DFT results

The (111) face of YIn₂Sn [#123] was studied in RPBE (remark: on (111), C nearest to In, O to In and Y), where its energy of CO2's fragments side by side in RPBE equals 0.21 eV.
Within RPBE, the (201) face of YGa₆ [#125] (remark: on (201), C nearest to Ga, O to Ga and Y) is found to have an energy of CO2's fragments side by side in RPBE of 0.21 eV.